When Li3Co2VO6 (C2/m) (-3% uniaxial strain along [010]) is calculated with DFT-PBEsol, the lattice constant a is 14.85 Å, the unit cell dimension b is 2.746 Å, the cell parameter along the c axis is 5.017 Å, the D_calc is 4.916 g cm⁻³, the nearest-neighbor distance averaged over all atoms is 1.956 Å and the min. V–1NN distance is 1.964 Å. We ran r2SCAN+rVV10 on Zr4ZnGeC2 (P-6m2) and found that its density of states N(E) averaged over approximately EF ± 0.2 eV is 0.493 states/eV per atom. We ran GLLB-SC on 3R-MoS2 (R3m) and found that its calculated band gap is 1.2 eV. When lanthanum iron titanium oxide (LaFeTi2O6) (I-42m, #121) (at the lattice parameters of LaFeSc2O6) is calculated with DFT (r2SCAN), the density of states N(E) averaged over approximately EF ± 0.2 eV is 0.440 states/eV per atom, the near-EF spin polarization is -5.92 % and the max. atomic spin moment ms is 3.496 μ_B.